First-principles data

DFT-r2SCAN predicts that layered hexagonal (held flat) AlN with Mg on 16.7% of the cation sites and Ti on 16.7% of the cation sites (clamped to the wurtzite phase's (0001) plane at -3% biaxial strain, one quasi-random Al32Mg8Ti8N48 cell) (remark: not checked against measurements) has an energy relative to the wurtzite film of 503.2 meV per formula unit.